crystal, case, functional, remark, Bader atomic charge q(Ir) in the electronic ground state [e], "Bader charge on core-ionised Ir, counting the hole's positive charge [e]"
clean Ir(111), "surface Ir atom (bonded to H and 9 Ir, and to Si of the adsorbate; 0.2 Å above the adsorbate-free surface's top heavy atom; one of 2 alike) beside reacted SiH3 (split into SiH (on Ir) and 2 × H (on Ir)), adsorbed at a surface density of 0.98 × 10¹⁴ per cm²", r2SCAN on r2SCAN+rVV10 geometries, other products may be lower, -0.41, -0.52